Calculated properties

According to r2SCAN, an In atom (bonded to 7 O; 2.80 Å from the defect) at interstitial H (charge +1; as a hydroxyl; nearest metals In at 2.3 Å, In at 2.5 Å, In at 2.8 Å, In at 2.8 Å and In at 2.8 Å) in amorphous In-Ga oxide (In:Ga = 2:1) (remark: such values missed their lab check, which had only other elements; a learned potential made the glass) has an indium-115 quadrupolar coupling C_Q of 244 MHz and an electric-field-gradient (EFG) asymmetry η of 0.41. According to LAK on r2SCAN geometries, an In atom (bonded to 5 O at 2.12 to 2.18 Å) (the lower in coupling of 2 such) in In2O3 with an amorphous structure (defect-free, quenched sample 7) (remark: such values missed their lab check, which had only other elements; a learned potential made the glass) has an indium-115 quadrupolar coupling C_Q of 245 MHz. According to r2SCAN with semicore states, an In atom (bonded to 5 O at 2.08 to 2.25 Å) in amorphous In-Zn oxide (In:Zn = 2:1) (defect-free, quenched sample 7) (remark: such values missed their lab check, which had only other elements; a learned potential made the glass) has an indium-115 quadrupolar coupling C_Q of 187 MHz. At the LAK on r2SCAN geometries level, an In atom (bonded to 5 O; 2.57 Å from the defect) at interstitial H (charge -1; as H on metal; nearest metals In at 1.8 Å, Zn at 1.9 Å, Ga at 2.3 Å, In at 2.6 Å and In at 3.5 Å) in amorphous In-Ga-Zn-O (In:Ga:Zn = 2:3:1) (remark: such values missed their lab check, which had only other elements; a learned potential made the glass; usually not the lowest form at this charge; includes a lasting rearrangement of the glass) shows an indium-115 quadrupolar coupling C_Q of 166 MHz. According to HSE06 on r2SCAN geometries, an In atom (bonded to 5 O; to 6 O without the defect; 2.55 Å from the defect) at an O vacancy (charge +2; the missing O was bonded to 3 In and 2 Zn; nearest metals In at 2.3 Å, Zn at 2.5 Å, In at 2.5 Å, Zn at 2.5 Å and In at 2.6 Å) in amorphous In-Ga-Zn oxide (In:Ga:Zn = 4:1:1) (remark: such values missed their lab check, which had only other elements; a learned potential made the glass; includes a lasting rearrangement of the glass) has an indium-115 quadrupolar coupling C_Q of 226 MHz. According to LAK on r2SCAN geometries, an In atom (bonded to 6 O; 3.69 Å from the defect) at interstitial H (charge -1; as H on metal; nearest metals In at 1.8 Å, In at 1.9 Å, In at 2.9 Å, In at 3.2 Å and In at 3.3 Å) in a-InGaO (In:Ga = 3:1) (remark: such values missed their lab check, which had only other elements; a learned potential made the glass; usually not the lowest form at this charge) has an indium-115 quadrupolar coupling C_Q of -234 MHz. At the r2SCAN with semicore states level, an In atom (bonded to 6 O at 2.06 to 2.42 Å) in a-InZnO (In:Zn = 1:2) (defect-free, quenched sample 7) (remark: such values missed their lab check, which had only other elements; a learned potential made the glass) shows an indium-115 quadrupolar coupling C_Q of -224 MHz. At the r2SCAN level, an In atom (bonded to 5 O; 3.85 Å from the defect) at interstitial H (charge -1; as H on metal; nearest metals Ga at 1.6 Å, Ga at 2.9 Å, In at 3.0 Å, Zn at 3.5 Å and Ga at 3.5 Å) in amorphous In-Ga-Zn-O (In:Ga:Zn = 3:2:1) (remark: such values missed their lab check, which had only other elements; a learned potential made the glass; usually not the lowest form at this charge) shows an indium-115 quadrupolar coupling C_Q of -260 MHz and an electric-field-gradient (EFG) asymmetry η of 0.63. At the LAK on r2SCAN geometries level, an In atom (bonded to 5 O; to 4 O without the defect; 2.99 Å from the defect) at interstitial H (charge -1; as a hydroxyl; nearest metals In at 2.6 Å, In at 2.7 Å, In at 2.7 Å, In at 3.0 Å and In at 3.1 Å) in a-InZnO (In:Zn = 5:1) (remark: such values missed their lab check, which had only other elements; a learned potential made the glass; it may ionize in a larger cell; metals trap two of the electrons, and in HSE06 such forms are almost never as stable as charge +1; includes a lasting rearrangement of the glass) shows an indium-115 quadrupolar coupling C_Q of -313 MHz. According to LAK on r2SCAN geometries, an In atom (bonded to 6 O; to 5 O without the defect; 2.68 Å from the defect) (the lower in coupling of 2 such) at interstitial H (charge -1; as a hydroxyl; nearest metals Zn at 2.6 Å, Zn at 2.6 Å, In at 2.7 Å, In at 2.7 Å and Zn at 3.0 Å) in amorphous In-Zn oxide (In:Zn = 1:1) (remark: such values missed their lab check, which had only other elements; a learned potential made the glass; it may ionize in a larger cell; metals trap two of the electrons, and in HSE06 such forms are almost never as stable as charge +1; includes a lasting rearrangement of the glass) has an indium-115 quadrupolar coupling C_Q of -169 MHz. At the HSE06 on r2SCAN geometries level, an In atom (bonded to 5 O; 3.74 Å from the defect) at an O vacancy (charge 0; the missing O was bonded to 4 In; nearest metals In at 1.5 Å, In at 1.9 Å, In at 2.4 Å, In at 2.6 Å and In at 3.7 Å) in amorphous In-Ga-Zn-O (In:Ga:Zn = 10:1:1) (remark: such values missed their lab check, which had only other elements; a learned potential made the glass; includes a lasting rearrangement of the glass) shows an indium-115 quadrupolar coupling C_Q of 172 MHz. At the HSE06 on r2SCAN geometries level, an In atom (bonded to 5 O; 2.73 Å from the defect) at interstitial H (charge +1; as a hydroxyl; nearest metals Zn at 2.5 Å, Ga at 2.5 Å, Zn at 2.5 Å, In at 2.7 Å and In at 2.7 Å) in amorphous In-Ga-Zn-O (In:Ga:Zn = 2:1:2) (remark: such values missed their lab check, which had only other elements; a learned potential made the glass; includes a lasting rearrangement of the glass) shows an indium-115 quadrupolar coupling C_Q of 153 MHz.